Computed values

When MnFeCo2 [Immm] is calculated with PBE, the volume is 12 Å³/atom.
When Nb2CN [C2/m, #12] is calculated with PET-OMat-S (machine-learned potential), the volume is 11 Å³/atom.
When In3GaN2As2 [Fmm2, #42] is calculated with PET-OMat-S (machine-learned potential), the volume is 21 Å³/atom.
We ran MACE-MPA-0 (machine-learned potential) on SrPtSb3 [Fmm2] and found that its volume is 28 Å³/atom.
We ran PET-MAD-S 1.6 (machine-learned potential) on ordered HgS0.5Se0.5 [P3m1, #156] and found that its volume is 28 Å³/atom.
We ran MEAM (force field) on MnFe5 [P2/m, #10] and found that its volume is 12 Å³/atom.
When BiSbSTe2 [R3m, #160] is calculated with PET-OMAD-S+D3(BJ) (machine-learned potential), the volume is 28 Å³/atom.
We ran PBEsol on CrFeAs2 [Pmc21, #26] and found that its volume is 13 Å³/atom.